DFT results

formula & symmetry & functional & reflectance at 450 nm [%] & reflectance at 550 nm [%] & reflectance at 633 nm [%] & reflectance at 650 nm [%] \\
\hline
YSc2Fe & P4/mmm & r²SCAN & 46 & 51 & 53 & 54 \\
B$_6$Ce$_2$Ni$_{21}$ & Fm$\bar{3}$m & r²SCAN & 54 & 55 & 57 & 59 \\
Ti2Cu2Zn & I4/mmm & r²SCAN & 58 & 62 & 64 & 64 \\
CaGe$_7$Rh$_3$ & R$\bar{3}$c & r²SCAN & 52 & 51 & 52 & 53 \\
CuPt$_9$Sn$_2$ & P4/mmm & r²SCAN & 58 & 65 & 66 & 66 \\
Ge$_3$La$_2$Rh & Fmmm & r²SCAN & 45 & 48 & 49 & 49 \\
S$_2$SiTe$_3$Y$_6$ & C2/m & r2SCAN+rVV10 & 28 & 30 & 33 & 33 \\
InPd$_3$ & Pm$\bar{3}$m & r²SCAN & 59 & 67 & 68 & 68 \\
Ba2CdAl7 & P-4m2 & r²SCAN & 63 & 61 & 60 & 59 \\
Ca$_2$Ga$_4$Pt$_3$Zn & P$\bar{4}$m2 & r²SCAN & 56 & 67 & 71 & 72 \\
Sc$_3$Se$_2$Sn & Immm & r²SCAN & 39 & 41 & 42 & 42 \\
Ge$_2$Rh$_3$Zn$_2$ & R$\bar{3}$m & r²SCAN & 43 & 57 & 57 & 57 \\
Zr2Rh2Sn & P4/mbm & r²SCAN & 50 & 54 & 53 & 53 \\
InPSr$_3$ & C2/m & r2SCAN+rVV10 & 37 & 41 & 41 & 41 \\
NOP$_2$Sr$_6$ & C2/m & r2SCAN+rVV10 & 26 & 18 & 13 & 12 \\
B2 AgMg & Pm$\bar{3}$m & r²SCAN & 83 & 77 & 63 & 64 \\
Fe$_4$P$_{12}$Tb & Im$\bar{3}$ & r²SCAN & 45 & 47 & 48 & 48 \\
ErAl2Ge2 & P-3m1, #164 & r²SCAN & 45 & 44 & 45 & 45 \\
Y2Pd4InAl & P-3m1 & r²SCAN & 37 & 44 & 66 & 68 \\
B$_2$Cr$_2$Fe & Immm & r²SCAN & 55 & 54 & 56 & 56 \\
Ca$_3$Mg$_2$Pd$_3$ & P6$_3$/mcm & r²SCAN & 45 & 68 & 75 & 75 \\
Ag$_9$Mg$_2$Sr & R$\bar{3}$m & r²SCAN & 80 & 85 & 88 & 88 \\
AsNbPd$_5$ & P4/mmm & r²SCAN & 56 & 56 & 62 & 63 \\
Co$_2$Pd$_2$Pt & Immm & r²SCAN & 63 & 65 & 67 & 68 \\
CaPd$_2$Y & P4/mmm & r²SCAN & 40 & 59 & 69 & 70 \\
AlY$_3$ & P6$_3$/mmc & r²SCAN & 47 & 50 & 52 & 53 \\
Ba3AlGe3 & Imm2 & r²SCAN & 43 & 40 & 38 & 37 \\
AgGa$_{12}$Zn$_6$ & R$\bar{3}$ & r²SCAN & 81 & 81 & 82 & 82 \\
CoGe$_4$ & I4/mmm & r²SCAN & 54 & 54 & 51 & 51 \\
In$_2$Pd$_3$ & P6$_3$/mmc & r²SCAN & 58 & 65 & 67 & 68 \\
Co$_2$CrMn & I4/mmm & r²SCAN & 62 & 59 & 59 & 59 \\
P$_3$V$_5$ & P6$_3$/mcm & r²SCAN & 58 & 58 & 57 & 57 \\